{"compound": "P-6m2 ZrTe(10-10) on Fd-3m ZnRh2O4(100)", "method": "r2SCAN+rVV10", "remark": "this method failed a lab check: work of separation", "ideal work of separation [J m-2]": 1.33}
{"compound": "SrF₂ (111) (Fm3̄m)/1L MoTe₂ interface", "method": "r2SCAN+rVV10", "remark": "this method missed its lab check", "out-of-plane high-frequency dielectric constant of the film": 2.18}
{"compound": "Fm-3m SrF2(110) on Pm-3m FeCo(110)", "method": "r2SCAN+rVV10", "remark": "this method missed its lab check", "out-of-plane static permittivity of the film's bulk crystal": 6.49, "electronic contribution to the film material's bulk dielectric constant along the normal": 2.18}
{"compound": "Os (0001)/rock salt-type CaO (001) interface", "method": "r2SCAN+rVV10", "equilibrium interfacial distance d0 [Å]": 2.47}
{"compound": "Be₃Mo gate on a-ZrO₂", "method": "r2SCAN", "remark": "a learned potential made the glass", "work function of the separated electrode [eV]": 4.077, "W_sep (unrelaxed) [J m-2]": 3.250}
{"compound": "SrBi₂Ta₂O₉ (100) (Cmc2₁)/SrTiO₃ (100) (Pm3̄m) interface", "method": "r2SCAN+rVV10", "ideal work of separation [J m-2]": 1.93, "minimum interfacial distance [Å]": 1.94, "interface dipole (ID) [eV]": 1.31}
{"compound": "Mg₂NF (001) (I4₁/amd)/BaMgF₄ (010) (Cmc2₁) interface", "method": "r2SCAN+rVV10", "ideal work of separation [J m-2]": 0.72, "minimum interfacial distance [Å]": 1.98, "interface dipole (ID) [eV]": 0.40}
{"compound": "ScAlN₂ (100) (Pmc2₁) [wurtzite (11-20)]/Ba₅Ta₄O₁₅ (0001) (P3̄m1) interface", "method": "r2SCAN+rVV10", "ideal work of separation [J m-2]": 0.83, "minimum interfacial distance [Å]": 2.27, "interface dipole (ID) [eV]": 1.24}
{"compound": "PtBi₂ on a diamond (001) substrate", "method": "r2SCAN with HSE06 band edges", "remark": "this method failed its lab check", "Schottky barrier Φn [eV]": 4.25, "Schottky barrier Φp [eV]": 1.04}
{"compound": "crystalline Mo₃HfN₄ gate on a-ZrO₂, interfacial oxygen 2 nm⁻²", "method": "r2SCAN", "remark": "a learned potential made the glass; this method failed its lab check", "effective metal work function [eV]": 4.237}
{"compound": "GdVO₄ (100) (I4₁/amd)/CdTe (110) (F4̄3m) heterojunction", "method": "r2SCAN+rVV10 with HSE06 band edges", "remark": "4f levels left out", "barrier height for holes going from GdVO₄ to CdTe [eV]": -3.18, "barrier height for electrons going from CdTe to GdVO₄ [eV]": -0.01}
{"compound": "ScZn on a c-BN (001) substrate", "method": "r2SCAN", "interfacial energy γ [J m-2]": 1.89}
{"compound": "PtCoO₂ (011̄2) (R3̄m)/Cu₂O (110) (Pn3̄m) interface", "method": "r2SCAN+rVV10", "minimum interfacial distance [Å]": 1.85, "interface dipole (ID) [eV]": 0.63}
{"compound": "crystalline MoNi gate on a-ZrO₂, interfacial oxygen 7 nm⁻²", "method": "r2SCAN with HSE06 band edges", "remark": "a learned potential made the glass; doubtful", "Schottky barrier Φp [eV]": 3.234}
{"compound": "GaSb (110) (F4̄3m)/InGaSb₂ (112) (P4̄m2) [zincblende (110)] heterojunction, lattice match 2", "method": "r2SCAN+rVV10 with HSE06 band edges", "remark": "not checked against measurements", "barrier height for holes going from GaSb to InGaSb₂ [eV]": -0.08, "barrier height for electrons going from InGaSb₂ to GaSb [eV]": 0.42}
{"compound": "crystalline Mo₃Ni gate on a-Al₂O₃, interfacial oxygen 2 nm⁻²", "method": "r2SCAN with HSE06 band edges", "remark": "a learned potential made the glass; doubtful", "Schottky barrier Φp [eV]": 3.963}